Calculated properties

Sr2Ir4InSb3 (P-4m2), (101) surface, ending in half a plane of Sr over IrIn
functional: r2SCAN meta-GGA
E_vac − EF: 3.10 eV

Nd₃Au₃Bi₄ (I4̄3d), (110) surface plane, outermost layer half a layer of Bi, subsurface NdAu
functional: r2SCAN+rVV10
E_vac − EF: 4.26 eV

Sr₂MgReO₆ (I4/m), (101) surface plane, outermost layer O, subsurface SrO
functional: r2SCAN meta-GGA
E_vac − EF: 2.99 eV

Sc₃ZnAl₃Ge₂ (P6̄2m), (101̄0) surface plane, outermost layer Sc, subsurface Ge
functional: r2SCAN meta-GGA
E_vac − EF: 3.38 eV